When Sr2InBi2 [Cmc21] is calculated with HSE06 hybrid DFT, the calculated energy gap is 0.00 eV.

We ran r2SCAN shifted to the HSE06 gap on CsPaN2 [R-3m] and found that its calculated onset energy in excess of the band gap Eg is 0.41 eV, its E_onset (direct absorption, α = 10/μm) is 3.53 eV, its optical absorption coefficient for vertical transitions at a wavelength of 589 nm is 0.00 per μm and its ideal solar cell efficiency η (thickness L = 0.5 μm, direct absorption) is 7.7 %.

When La2MgCu4Zn3 [P-4m2] is calculated with r2SCAN meta-GGA, the average volume per atom is 18.9 Å^3/atom.

When Ca(OH)Cl·4H2O [P-1] is calculated with r2SCAN+rVV10, the valence-band hole effective mass at an angle of 12° to the reciprocal axis c* is 2.1 m₀ and the valence-band hole effective mass at an angle of 12° to a is 24 m₀.

When LaMnFeGe2 [I-4m2] is calculated with r2SCAN meta-GGA, the bulk elastic modulus is 86 GPa.

We ran r2SCAN meta-GGA on Zr3GeO8 [I-42m] and found that its average QTAIM atomic volume of Zr is 9.9 Å³, its average QTAIM atomic volume of Ge is 6.9 Å³ and its average QTAIM atomic volume of O is 11.9 Å³.

When RbLaHgTe3 [Cmcm] is calculated with r2SCAN+rVV10, the VBM-referenced center of mass of the occupied Hg 5d partial DOS is -6.84 eV, the per-atom electron population of the occupied Te(5s) states is 1.8, the VBM-referenced center of mass of the occupied Te 5s partial DOS is -10.31 eV, the per-atom electron population of the occupied Te(5p) states is 4.8 and the VBM-referenced center of mass of the occupied Te 5p partial DOS is -1.54 eV.

When Pd8Sn [I4/mmm] is calculated with r2SCAN meta-GGA, the 11 component of the elastic stiffness tensor in Voigt notation is 265 GPa, the 12 component of the elastic stiffness tensor in Voigt notation is 110 GPa, the 13 component of the elastic stiffness tensor in Voigt notation is 162 GPa, the 33 component of the elastic stiffness tensor in Voigt notation is 207 GPa, the 44 component of the elastic stiffness tensor in Voigt notation is 68.4 GPa and the 66 component of the elastic stiffness tensor in Voigt notation is 17.0 GPa.